First-principles data

* cubic lanthanum(III) oxide, Pt interstitial (Pt_i): r²SCAN (remark: the guest may have taken a host atom's site) d_min(Pt–La), q = -2 2.66 Å